First-principles data

MnCd3 (space group P4/mmm)
functional: GGA-PBE
volume: 19.9 Å^3/atom

TiVSi2 (space group Cmmm)
functional: GGA-PBE
calculated bandgap: 0.00 eV

Zn3S2Se (space group P3m1), at 6 GPa
functional: Stillinger-Weber (force field)
frequency of the lowest Γ-point optical mode (negative values denote imaginary frequencies): 81.59 cm⁻¹

ordered WSe1.75Te0.25 (space group Cm), (100) biaxial strain, ε = -1.2%
functional: GFN1-xTB (tight binding)
calculated bandgap: 0.92 eV

Ti7V (space group P-6m2), (0001) biaxial strain, ε = +2%
functional: GGA-PBEsol
lattice strain perpendicular to the (0001) planes: -2.200 %

GeGaSbTe4, nanosheet
functional: GGA-PBE
electronic DOS in a window of about ±0.2 eV centered on the Fermi energy: 0.262 states/eV per atom

Co4AlSiO8 (space group F-43m), +2.4% uniaxial strain parallel to [111]
functional: r2SCAN meta-GGA
calculated bandgap: 0.00 eV

ordered Ge0.5Si0.5O2 (space group Pc), +1.5% uniaxial strain parallel to [010]
functional: HSE06@PBE
calculated bandgap: 6.09 eV